Calculated properties

AlIn$_6$PAs$_6$ in #44, neutral point defect $\mathrm{P_{i}}$, simulation box of 28 atoms / PBEsol0 / calculated HOMO-LUMO gap 0.000 eV
Ga$_4$AsSb$_3$ in #115, point defect $\mathrm{Si_{Ga}}$ (next to 2 As and 2 Sb), sublattice concentration 1/16 / MS1 / calculated HOMO-LUMO gap 0.000 eV